DFT results

When PtSnZr (F4̄3m) is calculated with r2SCAN, the lowest Γ-point phonon frequency excluding acoustic modes (imaginary reported as negative) is 165.3 1/cm, the average ε∞ is 15.59, the long-wavelength index of refraction (isotropic average) is 3.949 and the refractive index difference ne − no is 0.000.